When one Ga atom on suspended single-layer 1T-TiS<sub>2</sub> with a closest-spaced pair of V_S, one per face is calculated with rev-vdW-DF2 on r²SCAN+rVV10 geometries (remark: the same calculation in r2SCAN+rVV10 missed its lab check; the empty opening is metastable), the E<sub>sheet</sub> + E<sub>free</sub> atom − E<sub>sheet</sub>+atom at the most stable site is 2.72 eV, the E<sub>TS</sub> − E<sub>free</sub> atom for penetration through the sheet is -1.31 eV, the energy at the global minimum site vs. adatom on the pristine sheet is 0.23 eV and the transition-state energy for passing through the sheet, relative to an adatom on the pristine sheet is 1.64 eV. When an O vacancy near the interface of amorphous Al2O3 on amorphous In3GaZn2O8 (5.2 Å into the amorphous Al2O3 from interface 1, at a site bonded to 4 Al) is calculated with DFT (r2SCAN) (remark: one site in one model; a nearby site is lower; a lower state of another sort isn't counted; a lower structure may be missing; the same calculation in HSE06 missed its lab check), the U_eff (q = +1) is -0.58 eV. When O_i in a-In-Ga-O (In:Ga = 3:1) (at a site where it rests at charge 0 as a peroxide ion, with O bonded to Ga at 1.90 Å, In at 2.24 Å, In at 2.45 Å, and O bonded to In at 2.18 Å, In at 2.28 Å) is calculated with hybrid DFT (HSE06) (remark: a learned potential made the glass; not checked against measurements, and a related check on crystals missed; the RPA puts such levels lower in energy; one site in one model), the (0/−2) charge transition level below the CBM is 0.55 eV. When the gas-phase reaction Sc(SiMe3)Cl2 → ScCl2 + SiMe3 is calculated with a collision-limit estimate on ωB97M(2)//PBE0-D3(BJ) (remark: not checked against measurements), the log10 of the upper-bound first-order rate constant (s⁻¹) in the high-pressure limit at 200 °C is -5.7, the log10 of the upper-bound first-order rate constant (s⁻¹) in the high-pressure limit at 300 °C is -1.5 and the log10 of the upper-bound first-order rate constant (s⁻¹) in the high-pressure limit at 400 °C is 1.4. We ran DFT (r2SCAN) on Si_Ir at the (111) intrinsic stacking fault in Ir in Fm-3m (remark: not checked against measurements) and found that its E<sub>seg</sub> at the site nearest the fault plane, negative for binding is -0.261 eV. When Al<sub>2</sub>O<sub>3</sub> (aluminum oxide) in R-3c (corundum-type structure, in shear on (0001) along [1-100], other stresses relaxed) is calculated with DFT (r2SCAN), the lowest phonon frequency on a small supercell's q-grid at shear strain γ = 17.5% (zone-center acoustic modes omitted, negative for an unstable mode) is 4.25 THz. We ran ωB97M-V//ωB97X-D3(BJ) on the O⁻ + AsH<sub>2</sub>⁺ ion-pair channel of gas-phase As(O)H<sub>2</sub> under electron impact (remark: not checked against measurements) and found that its 0 K thermochemical limit for the reaction is 11.10 eV. We ran scalar-relativistic r²SCAN on an isolated neutral Sn–Ta atom pair (lowest electronic state found, the interaction energy over the bare nuclei's repulsion) (remark: not checked against measurements) and found that its screening function at an interatomic distance of 0.4 Å is 0.0615, its screening function at an interatomic distance of 0.45 Å is 0.0476, its screening function at an interatomic distance of 0.5 Å is 0.0375, its screening function at an interatomic distance of 0.6 Å is 0.0244, its screening function at an interatomic distance of 0.7 Å is 0.0163 and its screening function at an interatomic distance of 0.8 Å is 0.0109. When H<sub>2</sub>O<sub>2</sub> on Si<sub>0.5</sub>Ge<sub>0.5</sub>(100)-(2×1):Cl, one Cl on every dimer atom (coverage 0.82 per nm², intact) is calculated with rev-vdW-DF2//r²SCAN+rVV10 (remark: not checked against measurements; one random arrangement of the alloy; at best metastable, as a reacted form is lower in r2SCAN+rVV10), the E<sub>ads</sub> (negative for stable adsorption) is -0.28 eV. When the reaction O-H* + O-W(NtBu)2(NMe2)* → (O)2W(NtBu)2* + HNMe2 (later ligand exchange; following O-H* + W(NtBu)2(NMe2)2 → O-W(NtBu)2(NMe2)* + HNMe2; the grafted W is bonded to one O of the surface) on amorphous SiO2 with 4.1 OH per nm² (1.45 nm² cell) is calculated with r²SCAN+rVV10 (remark: one patch of a glass that a learned potential made), the Bader charge of reacting O (TS) is -1.57 e, the Bader charge of reacting H (TS) is 0.55 e, the Bader charge of reacting W (TS) is 2.51 e and the Bader charge of reacting N (TS) is -1.21 e. We ran DFT (PBEsol) on In/Ta co-doped orthorhombic Pbcn Hf<sub>0.5</sub>Zr<sub>0.5</sub>O<sub>2</sub> with 3.12% In and 3.12% Ta on the cation sites (stress-free, one quasi-random Hf15Zr15InTaO64 cell) (remark: not checked against measurements) and found that its ΔE vs. Pca2_1 is 72.9 meV per formula unit. When the reaction Si-H + H2 → Si-H + H2 of one molecule with one Si-H bond in amorphous SiC:H with a hydrogen content of 42 at.% (simulation cell Si<sub>40</sub>C<sub>44</sub>H<sub>60</sub>) (lowest found in a search over such bonds) is calculated with rev-vdW-DF2 on r²SCAN+rVV10 geometries (remark: barely checked against measurements; the glass is a bond-switching model; probably about 0.2 eV too low, to judge by coupled cluster on molecules), the saddle-point energy (isolated molecule + pristine glass taken as zero) is 2.26 eV. When a C atom (bonded to H and 2 C) of intact adsorbed hexafluoroacetylacetone (enol) on half-monolayer (2×1) phase of O in triply coordinated sites on Mo(110) (coverage 0.89 per nm²) is calculated with RPBE ΔSCF on r²SCAN+rVV10 geometries (remark: its lab check passed, but had no case like this; at best metastable, as a reacted form is lower), the C 1s binding energy (referenced to the Fermi level, calibrated to one measured line) is 284.18 eV. When an O atom (bonded to 2 Ga and 1 Zn; 2.81 Å from the defect) at an O vacancy holding one H (charge -1; as H on metal; the missing O was bonded to 1 In, 2 Ga and 1 Zn; nearest metals Ga at 2.0 Å, Zn at 2.0 Å, Ga at 2.2 Å, In at 2.4 Å and Zn at 3.3 Å) in glassy InGaZnO<sub>4</sub> is calculated with HSE06 on r²SCAN geometries (remark: such values missed their lab check; a learned potential made the glass; it may ionize in a larger cell; metals trap two of the electrons, and in HSE06 such forms are almost never as stable as charge +1), the nuclear quadrupole coupling constant C_Q of ¹⁷O is 4.59 MHz. We ran r²SCAN+rVV10//rev-vdW-DF2 on the reaction Al(C2H5)3* + Ti(N(CH3)2)2Cl2* → Al(C2H5)3Cl* + Ti(N(CH3)2)2Cl* on Al-terminated γ-TiAl(110) (remark: the same calculation in rev-vdW-DF2 missed its lab check; close to its periodic image, so may depend on the cell's size; the slab's lower magnetic state isn't used; further bonds break past the saddle) and found that its activation energy relative to the separately adsorbed reactants is 1.07 eV. When diffusion of the Al interstitial or interstitialcy along the Σ5 (210)[001] symmetric tilt grain boundary in diamond-cubic Si (charge +1) is calculated with DFT (PBEsol) (remark: not checked against measurements; no finite-size charge correction), the [001] migration barrier is 0.56 eV and the [1-20] migration barrier is 1.51 eV. We ran rev-vdW-DF2//PBE0-D3(BJ) on the gas-phase reaction C2H4 → CH2CH + H and found that its 298 K enthalpy of reaction is 456.1 kJ/mol. When Al(CH3)3 adsorbed on Al-terminated θ-CuAl2(001) precovered with 2.2 acac per nm² (1.83 nm² cell, acac: acetylacetonate) is calculated with r²SCAN+rVV10//rev-vdW-DF2 (remark: the same calculation in rev-vdW-DF2 missed its lab check on clean surfaces; the layer has a lower arrangement that the search missed), the adsorption energy (negative values indicate binding) is -0.50 eV. We ran r²SCAN+rVV10 on ZrO<sub>2</sub> (polar orthorhombic Pca2₁) doped with Sr on 3.12% of the cation sublattice and charge-balanced by vacancies on 1.56% of O sites ((001) film at +2% biaxial strain, one quasi-random Zr31SrO63 cell, uniform polarization reversal through the tetragonal structure) (remark: the tetragonal structure is no minimum here, so the path may pass by others) and found that its average anion displacement relative to the cations is 0.480 Å and its effective charge per anion over the polarisation reversal path is -1.89 e. We ran r²SCAN+rVV10 on a Pca2_1 ZrO<sub>2</sub> (001) slab in vacuum (6 cation layers) (polar axis c, with 4 H2O taken up on each face per 27 Å² cell, faces named by its polarization as cut) (remark: not checked against measurements; the film left that phase as it relaxed, and what it became depends on the search) and found that its mean bond distance from O to its 3 nearest-neighbor cations at the surface the polarization points toward is 2.10 Å, its average Bader charge of 3-fold coordinated O on the positive polar surface is -1.30 e, its mean distance from OH to its 2 neighboring cations at the surface with positive polarization charge is 2.20 Å, its average QTAIM charge of OH with 2 cation neighbors at the surface with positive polarization charge is -0.70 e and its mean Bader charge of H2O bound to no cations (at the polarization's positive face) is 0.00 e. When an O vacancy in the near-interface region of a SiO<sub>2</sub>/Si<sub>3</sub>N<sub>4</sub> heterostructure (0.2 Å into the amorphous Si3N4 from interface 1, at a site bonded to 2 Si) is calculated with HISS (remark: one site in one model; the glass itself may hold the carrier; the defect moves or rebonds away from this site; not converged with the cell's size; the same calculation in HSE06 missed its lab check), the ε(+2/0) − E<sub>VBM</sub>, a-Si<sub>3</sub>N<sub>4</sub> is 0.16 eV. We ran r²SCAN+rVV10 on the reaction F(g) → F(surface) on initially bare Al(111), after adsorbing 3.6 F per nm² (0.83 nm² cell) (remark: this method missed its lab check; a rebuilt layer, which a real surface needn't reach) and found that its coverage-averaged reaction energy, 0 → this coverage is -5.25 eV. We ran RPBE + Boltzmann transport with electron-phonon scattering on D03 LaMg<sub>3</sub> (remark: the same calculation in r2SCAN missed its lab check on Hall coefficients for a constant mean free path) and found that its weak-field ordinary Hall coefficient at 295 K is -4.32 ×10⁻¹⁰ m³/C and its phonon-limited μ<sub>H</sub>(295 K) is 20 cm² V⁻¹ s⁻¹. When Cu<sub>i</sub> in monoclinic HfO<sub>2</sub> in P2<sub>1</sub>/c (charge 0, spin 1/2, about C1 symmetry, nucleus: Cu with 4 O at 1.95 to 2.37 Å and 4 Hf at 2.57 to 2.74 Å, part of the defect and with the most spin) is calculated with DD-PBE0 on HSE06 geometries (remark: this charge is never the stable one), the ∫(ρ↑ − ρ↓) dV over the atom's Voronoi cell is 0.262 electrons. We ran hybrid DFT (HSE06) on N<sub>i</sub> in β-Si<sub>3</sub>N<sub>4</sub> (net spin 0 μB at charge -1 and 1 μB at charge -2, in a metastable form at charge -1) (remark: one charge is never the lowest (negative U); from an extrapolated curve; such values missed their lab check) and found that its Franck–Condon shift d<sub>FC</sub> in charge state -2, from the geometry of charge state -1 is 3.42 eV and its Huang–Rhys factor on the q = -2 potential energy surface, starting from the q = -1 structure is 46. When Sc at the Σ11 (113)[1-10] symmetric tilt grain boundary in fcc Cu (substituting on the most open Cu site, one solute atom per 0.85 nm²) is calculated with DFT (r2SCAN) (remark: this method missed its lab check), the ΔE<sub>seg</sub> (bulk Cu substitutional reference, negative = exothermic segregation) is -0.36 eV. We ran ωB97M-V//ωB97X-D3(BJ) on the gas-phase dissociative ionization e⁻ + GaMe2(OPh) → GaMe(OPh) + CH3⁺ + 2 e⁻ (remark: not checked against measurements) and found that its 0 K thermochemical limit for the reaction is 12.98 eV. When a (110)-oriented surface of ZrC (zirconium carbide) in Fm-3m (16.7 Å slab, relaxed in the 1×1 cell, cut between atomic planes 1.67 Å apart, with Zr and C outermost on both sides) is calculated with DFT (r2SCAN), the electron work function is 3.33 eV. Experimentally, ZrC (Fm-3m) has a work function of 3.8 eV. When Si replacing Hf in the Mo(110)/m-HfO<sub>2</sub>(010)/Mo(110) MIM stack (2.9 Å from the electrode's outer plane at interface 1, at a site bonded to 1 Mo + 5 O, 9.4×10¹³ per cm²) is calculated with hybrid DFT (HSE06) (remark: one site in one model; includes another atom's leaving its site; a hybrid's energy for a metal is a doubtful reference; not checked against measurements), the defect formation energy at the Fermi level of the electrode, relative to Si and hcp Hf is 3.11 eV. We ran PBEsol (partly with r²SCAN force constants) + T-matrix and Boltzmann transport on Co<sub>B</sub> in c-BN (charge -1, 3 unpaired electrons, no free-carrier scattering, 1e20 defects/cm³) (remark: the same calculation in r2SCAN missed its lab check on dopants that give free carriers; leaves out scattering by the defect's spin or reorientation) and found that its average inverse relaxation time for phonon-defect scattering at 3 THz (mass term only) is 0.42 ns⁻¹, its average inverse relaxation time for phonon-defect scattering at 4 THz (mass term only) is 1.6 ns⁻¹, its average inverse relaxation time for phonon-defect scattering at 6 THz (mass term only) is 16 ns⁻¹, its average inverse relaxation time for phonon-defect scattering at 8 THz (mass term only) is 170 ns⁻¹, its average inverse relaxation time for phonon-defect scattering at 12 THz (mass term only) is 130 ns⁻¹ and its average inverse relaxation time for phonon-defect scattering at 16 THz (mass term only) is 70 ns⁻¹. When the gas-phase dissociative electron attachment e⁻ + GeMeCl3 → GeMeCl2⁻ + Cl is calculated with B2GP-PLYP-D3(BJ)//ωB97X-D3(BJ) (remark: not checked against measurements), the 0 K thermochemical limit for the reaction is 1.17 eV. When N<sub>2</sub>H<sub>4</sub>* decomposition to 2 NH<sub>2</sub>* on the acetylacetonate-covered Ru(0001) surface (1.9 ligands/nm²) (1.59 nm² cell, acac: acetylacetonate) is calculated with harmonic transition-state theory on rev-vdW-DF2 (remark: this method missed its lab check on clean surfaces' barriers; any barrier to entering the layer is left out), the log₁₀ of the reaction probability per gas-surface collision at 300 °C, without blocking by the layer is 0.0.